| compound | space group | case | functional | remark | result |
|---|---|---|---|---|---|
| SrPd2Si2 | No. 129 | shear strain of +2.25% between the [001] and [110] directions | r²SCAN+D3(BJ)-ATM | - | density of states within about 0.2 eV of the Fermi level 0.425 states/eV per atom; energy relative to the unstrained cell 1.711 meV/atom; shear stress 1.341 GPa |
| La2PdCuSi4 | No. 38 | - | MS-B86bl | - | density of states within about 0.2 eV of the Fermi level 0.285 states/eV per atom |
| tetragonal CsO2 | I4/mmm | +2.4% biaxial strain in the (001) plane | WC | doubtful: the average over energy may be far from the value at the Fermi level itself, and can even change the other way | density of states within about 0.2 eV of the Fermi level 2.305 states/eV per atom |
| La2Ir3CuGa4 | No. 115 | biaxially strained by +1% in the (110) plane | r2SCAN | - | density of states within about 0.2 eV of the Fermi level 0.676 states/eV per atom; energy relative to the unstrained cell 0.809 meV/atom; mean in-plane stress, positive in tension 0.797 GPa |
| SrCu2O3 | No. 65 | under uniaxial strain of -1.5% in the [001] direction | r2SCAN | - | density of states within about 0.2 eV of the Fermi level 0.310 states/eV per atom; energy relative to the unstrained cell 1.309 meV/atom; uniaxial stress, positive in tension -1.567 GPa |
| TiMoTaC3 | No. 156 | under uniaxial strain of -3% in the [0001] direction | HSE06 | - | density of states within about 0.2 eV of the Fermi level 0.258 states/eV per atom |
| MoRuCo | No. 194 | +2.25% uniaxial deformation along [1-100], cell otherwise fixed | vdW-DF2 | - | density of states within about 0.2 eV of the Fermi level 0.850 states/eV per atom; energy relative to the unstrained cell 8.029 meV/atom; uniaxial stress, positive in tension 8.298 GPa |
| Ge3S2Te4 | P3m1 | - | vdW-DF3-opt2 | - | density of states within about 0.2 eV of the Fermi level 0.712 states/eV per atom |
| CaY2GaO | No. 123 | - | WC | - | density of states within about 0.2 eV of the Fermi level 0.407 states/eV per atom |
| ScAuSn | No. 189 | - | HSEsol | - | density of states within about 0.2 eV of the Fermi level 0.307 states/eV per atom |
| FeZr2Ga2 | No. 127 | in the FeTi2Ga2 lattice | r2SCAN | - | density of states within about 0.2 eV of the Fermi level 0.514 states/eV per atom; spin polarisation near the Fermi level 1.60 %; largest spin moment on one atom 2.219 μB |
| V2Rh2In | No. 139 | in the Ta2Rh2In lattice | HSE06 | - | density of states within about 0.2 eV of the Fermi level 0.557 states/eV per atom |
| CoPd2Zn | No. 99 | biaxially strained by +0.75% in the (001) plane | r2SCAN | - | density of states within about 0.2 eV of the Fermi level 0.538 states/eV per atom; mean Fermi velocity 4.209 10⁵ m/s; spin polarisation near the Fermi level -31.68 %; largest spin moment on one atom 1.942 μB; orbital moment of the most magnetic element 0.095 μB; energy relative to the unstrained cell 0.904 meV/atom |
| cobalt distannide | No. 140 | under uniaxial strain of -2.25% in the [001] direction | LDA (VWN) | - | density of states within about 0.2 eV of the Fermi level 0.483 states/eV per atom |
| SrMn2Te3 | No. 164 | - | PBEsol | not the ground state | density of states within about 0.2 eV of the Fermi level 0.397 states/eV per atom; spin polarisation near the Fermi level 21.60 %; largest spin moment on one atom 4.201 μB |
| Co3Pb | No. 63 | - | HSE06 | - | density of states within about 0.2 eV of the Fermi level 0.199 states/eV per atom; spin polarisation near the Fermi level 33.74 %; largest spin moment on one atom 1.843 μB |